Simulation summary

Within r2SCAN, triclinic Mn1 Ru1 Sc10 (space group P$\bar{1}$, No. 2) (remark: doubtful: it includes the strain energy of another functional's geometry) is found to have an energy of formation of -0.05 eV/atom.